## MnPtGe (F-43m)
DFT (r2SCAN) results
shear modulus of elasticity: 27 GPa
Young's modulus: 76 GPa

## Bi2BaO4 (C2/c)
r2SCAN+rVV10 results
shear modulus of elasticity: 11 GPa
Young's modulus: 29 GPa

## SnCaTe2 (P4/nmm)
r2SCAN+rVV10 results
shear modulus of elasticity: 27 GPa
Young's modulus: 68 GPa

## BeSrK2I4Br2 (Cmc2_1)
DFT (r2SCAN) results
shear modulus of elasticity: 5 GPa
Young's modulus: 13 GPa

## Rh2ZrHfSb2 (P-4m2)
DFT (r2SCAN) results
shear modulus of elasticity: 70 GPa
Young's modulus: 182 GPa

## MoHf3C4 (Cmmm)
DFT (r2SCAN) results
shear modulus of elasticity: 202 GPa
Young's modulus: 485 GPa

## InBiS2 (Cmcm)
r2SCAN+rVV10 results
shear modulus of elasticity: 18 GPa
Young's modulus: 49 GPa

## ScNb3O8 (P-4m2)
DFT (r2SCAN) results
shear modulus of elasticity: 61 GPa
Young's modulus: 164 GPa

## Ta3C2N (P63/mmc)
DFT (r2SCAN) results
shear modulus of elasticity: 187 GPa
Young's modulus: 473 GPa

## Be14Pd2CoLi (P3m1)
DFT (r2SCAN) results
shear modulus of elasticity: 121 GPa
Young's modulus: 283 GPa

## Ni2SrKH6 (Fm-3m)
DFT (r2SCAN) results
shear modulus of elasticity: 53 GPa
Young's modulus: 129 GPa

## PbZnBaSb (I4/mmm)
r2SCAN+rVV10 results
shear modulus of elasticity: 20 GPa
Young's modulus: 51 GPa

## AlK6O3 (P-1)
DFT (PBEsol) results
shear modulus of elasticity: 3 GPa
Young's modulus: 8 GPa

## ordered CsI0.5Cl2.5 (P2_1/m)
DFT (r2SCAN) results
shear modulus of elasticity: 4 GPa
Young's modulus: 10 GPa

## W24HfO50 (P3)
r2SCAN+U results
shear modulus of elasticity: 136 GPa
Young's modulus: 345 GPa

## ordered Hf0.75Zr0.25C (R-3m)
DFT (r2SCAN) results
shear modulus of elasticity: 189 GPa
Young's modulus: 449 GPa

## Ag4AsPS6 (Cm)
DFT (r2SCAN) results
shear modulus of elasticity: 14 GPa
Young's modulus: 39 GPa

## Mo2ThO6 (Pnma)
r2SCAN+U results
shear modulus of elasticity: 80 GPa
Young's modulus: 210 GPa

## HfSbTe (P4/nmm)
DFT (r2SCAN) results
shear modulus of elasticity: 20 GPa
Young's modulus: 55 GPa

## Ge2TeI2 (R-3m)
DFT (r2SCAN) results
shear modulus of elasticity: 10 GPa
Young's modulus: 26 GPa

## In2Au3Pr (P-3m1)
DFT (PBEsol) results
shear modulus of elasticity: 25 GPa
Young's modulus: 69 GPa

## pyrochlore lanthanum hafnate (Fd-3m)
DFT (r2SCAN) results
shear modulus of elasticity: 95 GPa
Young's modulus: 241 GPa

## Te2S (C2)
DFT (r2SCAN) results
shear modulus of elasticity: 9 GPa
Young's modulus: 23 GPa

## MgCaN (C2/m)
DFT (r2SCAN) results
shear modulus of elasticity: 23 GPa
Young's modulus: 59 GPa

## Li3CaB6C6 (P-31m)
DFT (r2SCAN) results
shear modulus of elasticity: 79 GPa
Young's modulus: 200 GPa

## B5C2 (C2/c)
r2SCAN+rVV10 results
shear modulus of elasticity: 293 GPa
Young's modulus: 644 GPa

## Bi4AgBa3O12 (I4/mmm)
DFT (r2SCAN) results
shear modulus of elasticity: 59 GPa
Young's modulus: 152 GPa

## W2Ta2Na3RbO12 (R-3m)
DFT (r2SCAN) results
shear modulus of elasticity: 122 GPa
Young's modulus: 308 GPa

## Nb3SiC3 (P63/mmc)
DFT (PBEsol) results
shear modulus of elasticity: 160 GPa
Young's modulus: 401 GPa

## SnRb4CsP3 (P2_1/c)
r2SCAN+rVV10 results
shear modulus of elasticity: 11 GPa
Young's modulus: 28 GPa

## quaternary Heusler VMnCoAl (F-43m)
DFT (r2SCAN) results
shear modulus of elasticity: 148 GPa
Young's modulus: 366 GPa

## Tb2Au2In (P4/mbm)
DFT (r2SCAN) results
shear modulus of elasticity: 34 GPa
Young's modulus: 90 GPa